We ran LDA on the AbC CbA-stacked PtSSe/HfS2 heterobilayer with PtSSe on top, ordered S-Pt-Se from the bottom (sites lettered from the bottom, anions in capitals, strained to a common lattice) (remark: not checked against measurements) and found that its total energy relative to the AbC AcB stacking is 71.62 meV per unit cell, its vertical distance between the nearest atomic planes of adjacent layers is 3.442 Å and its out-of-plane potential difference (top minus bottom, in vacuum) is 851.2 mV.